intermetallic SrPd3Zn2 [P6/mmm], neutral Pd vacancy defect
functional: r2SCAN with the RPA's correction
palladium vacancy energy E_vac with the random-phase approximation (RPA) correction: 1.91 eV

intermetallic Li3Pd [Fm-3m], neutral Pd vacancy defect
functional: r2SCAN with the RPA's correction
palladium vacancy energy E_vac with the random-phase approximation (RPA) correction: 1.36 eV

Cu3Au-type Pd3Sn, neutral Pd vacancy defect
functional: r2SCAN with the RPA's correction
palladium vacancy energy E_vac with the random-phase approximation (RPA) correction: 1.61 eV

B2 PdCu [Pm-3m], neutral Pd vacancy defect
functional: r2SCAN with the RPA's correction
palladium vacancy energy E_vac with the random-phase approximation (RPA) correction: 1.54 eV